Simulation summary

Q: What does r²SCAN+rVV10+SOC give for indium incorporated on the gold sublattice in ZnAu4PdMg2 in P4/mmm (1 in 16) (remark: doubtful: it includes the strain energy of another functional's geometry)?
A: The ΔE_sub is 0.3 eV.

Q: What does PBEsol give for Cd substituting for Cu in PtCu3 in Pm-3m (1 in 24)?
A: The ΔE_sub is 0.0 eV.

Q: What does BEEF-vdW give for cadmium incorporated on the aluminum sublattice (next to 2 As and 2 Sb) in Al3GaAs3Sb in Amm2 (1 in 12) (remark: doubtful: it includes the strain energy of another functional's geometry)?
A: The ΔE_sub is 1.2 eV.

Q: What does PET-OMAD-S (machine-learned potential) give for cadmium incorporated on the aluminum sublattice (site 2 of 6) in Al6GaNP6 in Cm (1 in 18)?
A: The ΔE_sub is 1.8 eV.

Task: estimate the HSE06 result for Sb substituting for S (site 1 of 3) in Ge2SSe in P3m1 (1 in 12) (remark: doubtful: it includes the strain energy of another functional's geometry).
Answer: ΔE_sub 1.0 eV

Task: estimate the PBEsol result for cadmium incorporated on the gallium sublattice (9-fold site) in Ga3Co2Ca in Cmcm (1 in 12).
Answer: ΔE_sub 1.4 eV

Task: estimate the MS2 result for arsenic incorporated on the silicon sublattice (site 5 of 13) in Sn3Si13 in Cm (1 in 26) (remark: doubtful: it includes the strain energy of another functional's geometry).
Answer: ΔE_sub 0.6 eV

Task: estimate the r²SCAN+D3(BJ) result for silicon incorporated on the nitrogen sublattice (site 3 of 6) in Al2In2N3Sb in Pm (1 in 12) (remark: doubtful: it includes the strain energy of another functional's geometry).
Answer: ΔE_sub 3.3 eV

Q: What does r2SCAN give for nitrogen incorporated on the oxygen sublattice (2-fold site) in K2H6CoP2O8 in C2/m (1 in 16)?
A: The ΔE_sub is 3.4 eV.

Task: estimate the HSE06 result for germanium incorporated on the tin sublattice in SnCa2O4 in Pbam (1 in 8) (remark: doubtful: it includes the strain energy of another functional's geometry).
Answer: ΔE_sub 0.3 eV

Q: What does rMS-RPBEl give for silver incorporated on the zinc sublattice in Al2ZnSe3Te in P1 (1 in 5) (remark: doubtful: it includes the strain energy of another functional's geometry)?
A: The ΔE_sub is 1.6 eV.

Task: estimate the r²SCAN+SOC result for barium incorporated on the lanthanum sublattice in Al9LaCa2 in R-3m (1 in 4) (remark: doubtful: it includes the strain energy of another functional's geometry).
Answer: ΔE_sub 1.1 eV